Computed values

Calculations on Co₂NiRh in No. 25 (+1.5% (001) biaxial strain) with DFT-PBEsol yield an orbital contribution to the magnetic moment of the most magnetic element of 0.077 μB, a strain energy per atom of 6.379 meV/atom and a ⟨σ∥⟩ (tension positive) of 6.169 GPa.
With rVV10, we obtain for AgCrPd₂ in No. 123 (at 16 GPa) an orbital contribution to the magnetic moment of the most magnetic element of 0.014 μB.